Cr(BF₄)F₂ in P2₁/m by r2SCAN+U (remark: the magnetic order is undecided) -> net magnetization 0.38 μB/atom
Zn₄HfN₄ in P2/c by r²SCAN -> net magnetization 0.00 μB/atom